First-principles data

Task: estimate the r2SCAN result for C on O's site in α-Al2O3 (R-3c) (charge -1, C2 symmetry, local vibrational mode: the highest of 2) (remark: its lab check passed, but had no case like this).
Answer: ¹²C→¹³C isotope shift of the harmonic frequency for the defect's C atom -29.6 cm⁻¹

Task: estimate the r2SCAN+rVV10 result for the etch step (*Si)3SiH + HF(g) → (*Si)3SiF + H2(g) (HF replacing H) on mono-H-terminated Si(111), one H per top-layer Si (A = 1.15 nm² per surface cell).
Answer: interatomic Si-F distance in the activated complex (bond made by the reaction) 2.05 Å, H-H distance at the transition state (a bond that the reaction forms) 0.95 Å, F-H separation at the saddle point (bond broken in the reaction) 1.24 Å, Si-H separation at the saddle point (bond broken in the reaction) 1.73 Å and lower bound on the imaginary-mode wavenumber of the transition state 1005 cm⁻¹

Task: estimate the harmonic transition-state theory on RPBE//rev-vdW-DF2 result for the bond-breaking step that turns adsorbed CNH₂ into adsorbed CNH plus hydrogen adatom on Al/Sc-terminated Al₃Sc(111).
Answer: log₁₀ of the forward rate constant k_f (s⁻¹) at 200 °C 3.3, log₁₀ of the forward rate constant k_f (s⁻¹) at 300 °C 5.1, log₁₀ of the forward rate constant k_f (s⁻¹) at 400 °C 6.3 and log10(k_rev/s⁻¹) at 300 °C, per site at unit coverages 5.2

Task: estimate the binary-encounter-Bethe (BEB) theory on Hartree-Fock orbitals with an ωB97M-V threshold result for gaseous NbFCl (name: chlorofluoroniobium) (remark: not checked against measurements; Hartree-Fock's electronic state may differ from DFT's).
Answer: σ_ion (total, electron impact, 70 eV) 8.57 Å², σ_ion (total, electron impact, 100 eV) 8.42 Å², σ_ion (total, electron impact, 200 eV) 6.84 Å², σ_ion (total, electron impact, 500 eV) 4.12 Å² and σ_ion (total, electron impact, 1000 eV) 2.53 Å²

Q: What does r2SCAN-D4/SMD//B3LYP-D4 give for aqueous-phase scission of the titanium–oxygen bond in Ti(OH)₃-OTi(OH)₃ (a molecular model for TiO₂) by the HF₂⁻ ion (1 M etchant, 3 more waters treated explicitly, bond from the metal to the incoming group forms first) (remark: this method missed its lab check; includes the metal's uptake of water; the metal may hold too few waters; forms with a further bridge, which can be much lower, were left out)?
A: The relative Gibbs energy of the pre-reactive complex (25 °C, separated reactants as zero) is -14.7 kJ mol⁻¹, the G(TS1) − G(separated reactants) for Ti–F bond formation with H transfer at 25 °C is 2.3 kJ mol⁻¹, the G(first intermediate) − G(separated reactants) at 25 °C (intermediate with the bond intact and a new non-water group on the metal) is -42.2 kJ mol⁻¹, the Gibbs energy of the Ti–F bond-forming transition state (TS2) at 25 °C measured from the reactants at infinite separation is -14.9 kJ mol⁻¹, the ΔG(IM2) relative to isolated reactants (bond unbroken, new metal-bound group other than H₂O, T = 25 °C) is -56.3 kJ mol⁻¹ and the ΔG(separated reactants → H-transfer TS3) at 25 °C is -16.9 kJ mol⁻¹.

Q: What does optB88-vdW//rev-vdW-DF2 give for Ti(cyclo[CCHCHCHCH])Cp adsorbed on Al-terminated Al3Ti(110) (remark: the same calculation in rev-vdW-DF2 missed its lab check)?
A: The formation energy E_f with respect to solid titanium and gaseous CH₄ and H₂ is 9.32 eV.

Q: What does RPBE ΔSCF on r2SCAN+rVV10 geometries give for a surface Ta atom (bonded to 5 N, and to C of the adsorbate; 0.6 Å below the adsorbate-free surface's top heavy atom; one of 3 alike) beside intact adsorbed aniline on bare, distorted (100) surface of cubic TaN (adsorbed at a surface density of 0.65 × 10¹⁴ per cm²) (remark: its lab check passed, but had no case like this; the thin slab distorts; the surface is metastable, as it has a lower form; the slab is probably too thin, so it may be 0.4 eV off; its calibration, in a metal, may not carry over)?
A: The binding energy E_b of the tantalum 4f7/2 level with respect to the Fermi energy after calibration to one experimental line is 23.73 eV.

Q: What does ωB97M-V/SMD//B3LYP-D4 with 12 explicit outer waters plus a DLPNO-CCSD(T) correction found without them give for F⁻ coordination to aqueous [SnF₂(H₂O)₄]²⁺ forming [SnF₃(H₂O)₃]⁺ and releasing H₂O (remark: the same calculation in ωB97M-V/SMD missed its lab check; the method's mean absolute error on like measurements is 2.3 log units)?
A: The lg K for complex formation at 25 °C is 6.7.

Task: estimate the r2SCAN+rVV10 result for B-substituted wurtzite Al₀.₇₅Sc₀.₂₅N (8.33% cation-site substitution) ((0001) thin film under +1% biaxial strain, one quasirandom Al₃₂Sc₁₂B₄N₄₈ supercell).
Answer: effective number of nearest neighbors of Al 3.9, average first-shell bond length of Al 1.904 Å, effective number of nearest neighbors of B 2.9, average first-shell bond length of B 1.509 Å, effective number of nearest neighbors of Sc 4.0 and average first-shell bond length of Sc 2.083 Å

Task: estimate the scalar-relativistic r2SCAN result for an isolated neutral Tc–Ir atom pair (lowest-energy electronic solution found, interaction potential in units of the bare nucleus–nucleus Coulomb energy) (remark: not checked against measurements).
Answer: Coulomb screening function at an internuclear distance of 0.8 Å 0.0113, Coulomb screening function at an internuclear distance of 0.9 Å 0.00748 and Coulomb screening function at an internuclear distance of 1 Å 0.00496

Q: What does transition-state theory on rev-vdW-DF2//r2SCAN+rVV10 give for the reaction HfCl4 → HfCl3* + Cl* at a full inhibitor layer of benzaldehyde (bound by benzaldehyde → C7H5O* + ½ H2; 2.5 per nm²), less one molecule per cell, on bare Ru(0001) (1.57 nm² cell, gas at 10 Pa) (remark: not checked against measurements; an unconfirmed saddle; other bonds change too; the inhibitors move aside, over an unknown barrier; with estimated vibrations)?
A: The base-10 logarithm of the reverse rate coefficient in s⁻¹ at 250 °C is 2.4.

Task: estimate the ωB97M-V//PBE0-D3(BJ) in PySCF result for the gas-phase reaction InH3 + H2S → InH2(SH) + H2 (remark: not checked against measurements; the barrier from the reactants' complex may be much higher).
Answer: enthalpy of activation at 298 K (one step, relative to separated reactants) 39.0 kJ mol⁻¹